Calculations on the reaction [C4H9S]* + Ru(EtCp)2 → EtCp* + [C4H9S]Ru(EtCp) (Ru(EtCp)2 = bis(ethylcyclopentadienyl)ruthenium) at a full inhibitor layer of butanethiol (bound by BuSH → C4H9S* + ½ H2; 5.3 per nm²), less one molecule per cell, on W(110) with a (2×1) overlayer of 0.5 ML O in threefold hollow sites (1.70 nm² cell, gas at 10 Pa) with transition-state theory on rev-vdW-DF2//r2SCAN+rVV10 (remark: not checked against measurements; a lower path may exist; from a constrained structure, not a true saddle; the reference layer relaxed to a lower form; with estimated vibrations) yield a Arrhenius activation energy of the reaction from the adsorbed state (250 °C) of 4.82 eV, a log10 of the rate constant of the reaction from the adsorbed state in s⁻¹ (250 °C) of -33.0 and a log10 of the reaction probability per collision (250 °C) of -46.0.

Calculations on the reaction O-H* + GaMe3 → O-GaMe2* + CH4 (GaMe3 = trimethylgallium) at a full inhibitor layer of aniline (bound by aniline + OH* → C6H6N* + H2O; 4.2 per nm²), less one molecule per cell, on a-HfO2 with an OH site density of 6.7 sites/nm² (1.19 nm² cell, gas at 10 Pa) with transition-state theory on HSE06-D3(BJ)//r2SCAN+rVV10 (remark: not checked against measurements; one patch of a glass that a learned potential made; with estimated vibrations) yield a Arrhenius activation energy of the reaction from the adsorbed state (250 °C) of 0.48 eV, a log10 of the rate constant of the reaction from the adsorbed state in s⁻¹ (250 °C) of 4.0, a log10 of the reverse rate constant in s⁻¹ (250 °C) of -7.9, a Arrhenius activation energy of desorption of the gaseous product (250 °C) of 0.07 eV, a log10 of the rate constant of desorption of the gaseous product in s⁻¹ (250 °C) of 12.0 and a log10 of the reaction probability per collision (250 °C) of -5.9.

Calculations on the reaction [C9H17N2]* + Ru(tmm)(CO)3 → [C9H17N2]Ru(tmm)(CO)2* + CO (Ru(tmm)(CO)3 = tricarbonyl(trimethylenemethane)ruthenium) at a full inhibitor layer of 1,3-diisopropylimidazol-2-ylidene (bound by IiPr + H* → C9H17N2*; 0.7 per nm²) on methylated amorphous SiO2 (a model of SiOCH), with 2.8 Si-CH3 and 1.4 OH per nm² (1.45 nm² cell, gas at 10 Pa) with transition-state theory on HSE06-D3(BJ)//r2SCAN+rVV10 (remark: not checked against measurements; a higher saddle may lie on the way; an upper limit; from a constrained structure, not a true saddle; one patch of a glass that a learned potential made; the slab may have a lower form; with estimated vibrations) yield a Arrhenius activation energy of the reaction from the adsorbed state (250 °C) of 2.71 eV, a log10 of the rate constant of the reaction from the adsorbed state in s⁻¹ (250 °C) of -13.0 and a log10 of the reaction probability per collision (250 °C) of -25.6.

With transition-state theory on HSE06-D3(BJ)//r2SCAN+rVV10, we obtain for the reaction O-H* + Ru(tmm)(CO)3 → O-Ru(CO)3(tmm·H)* (Ru(tmm)(CO)3 = tricarbonyl(trimethylenemethane)ruthenium) at a full inhibitor layer of 3-hexyne (bound by hexyne + H* → C6H11*; 2.7 per nm²), less one molecule per cell, on amorphous WO3 with 4.1 OH/nm² (model of the native oxide on W) (1.46 nm² cell, gas at 10 Pa) (remark: not checked against measurements; one patch of a glass that a learned potential made; with estimated vibrations) a Arrhenius activation energy of the reaction from the adsorbed state (250 °C) of 1.17 eV, a log10 of the rate constant of the reaction from the adsorbed state in s⁻¹ (250 °C) of 1.7, a log10 of the reverse rate constant in s⁻¹ (250 °C) of 8.3 and a log10 of the forward rate per site in s⁻¹, ignoring the reverse reaction (250 °C) of -5.6.